With HSE06 hybrid DFT, we obtain for a Bi-for-Si substitution in ordered Si₀.₂₅Ge₀.₇₅C (P4̄3m, No. 215) (1 in every 4 substituted) (remark: doubtful) a total spin magnetic moment of the cell of 0.249 Bohr magnetons and a maximum spin magnetic moment on a single atom of 0.031 Bohr magnetons.

With DFT (PBE), we obtain for a neutral In vacancy (next to 4 As) in InGaPAs (P3m1) (36-atom cell) (remark: doubtful) a total spin magnetic moment of the cell of 0.008 Bohr magnetons and a maximum spin magnetic moment on a single atom of 0.001 Bohr magnetons.

With PBEsol+U, we obtain for a Cu-for-Zn substitution in ordered Cd₀.₅Zn₀.₅O (P3m1, No. 156) (-2.4% biaxial strain in the (0001) plane (indexed on the ordered cell), 1 in 9) a total spin magnetic moment of the cell of 1.074 Bohr magnetons and a maximum spin magnetic moment on a single atom of 0.549 Bohr magnetons.

Calculations on a neutral O monovacancy in ReO3-type WO₃ (simulation box of 32 atoms) with revPBE (remark: doubtful: the moment doesn't fit the electron count, so bands are partly filled on this k-mesh) yield a total spin magnetic moment of the cell of 0.667 Bohr magnetons and a maximum spin magnetic moment on a single atom of 0.125 Bohr magnetons.